Pu3Ga (P4mm) by PET-OMat-S (machine-learned potential) => elastic constant C44 49.84 GPa, maximum zone-centre vibrational frequency of the computational cell 173.3 cm-1, Voigt-Reuss-Hill Poisson ratio ν_VRH 0.222, longitudinal sound velocity vl (polycrystalline) 2.479 km/s, S-wave velocity of the polycrystalline material 1.482 km/s, elastic Debye temperature θD 177.1 K
ZnRu2Nb (No. 225) by vdW-DF-cx => elastic constant C44 121.1 GPa, Voigt-Reuss-Hill Poisson ratio ν_VRH 0.335, longitudinal sound velocity vl (polycrystalline) 5.885 km/s, S-wave velocity of the polycrystalline material 2.929 km/s, elastic Debye temperature θD 402.0 K
ordered Hg0.5Zn0.5Se (No. 186) by PET-OMat-S (machine-learned potential) => elastic constant C44 17.43 GPa, Voigt-Reuss-Hill Poisson ratio ν_VRH 0.323, longitudinal sound velocity vl (polycrystalline) 3.334 km/s, S-wave velocity of the polycrystalline material 1.706 km/s, elastic Debye temperature θD 189.4 K
LiYO2 (No. 194) by PBEsol => elastic constant C44 -1.05 GPa, median energy of optical excitations 8.413 eV
CdHgZn2S4 (I-42m) by Stillinger-Weber (force field) => elastic constant C44 25.96 GPa, Voigt-Reuss-Hill Poisson ratio ν_VRH 0.338, longitudinal sound velocity vl (polycrystalline) 4.587 km/s, S-wave velocity of the polycrystalline material 2.270 km/s, elastic Debye temperature θD 269.8 K
Cd4HgS2Te3 (No. 160) by Stillinger-Weber (force field) => elastic constant C44 21.66 GPa, Voigt-Reuss-Hill Poisson ratio ν_VRH 0.292, longitudinal sound velocity vl (polycrystalline) 3.591 km/s, S-wave velocity of the polycrystalline material 1.947 km/s, elastic Debye temperature θD 208.1 K
InSbS3 (P3m1) by MACE-MPA-0+D3(BJ) (machine-learned potential) => elastic constant C44 10.54 GPa, Voigt-Reuss-Hill Poisson ratio ν_VRH 0.324
AlCo2Si (No. 225), ferromagnetic order by HSEsol => elastic constant C44 133.8 GPa, maximum local spin moment 0.884 Bohr magnetons, Voigt-Reuss-Hill Poisson ratio ν_VRH 0.269, longitudinal sound velocity vl (polycrystalline) 7.551 km/s, S-wave velocity of the polycrystalline material 4.244 km/s, elastic Debye temperature θD 641.1 K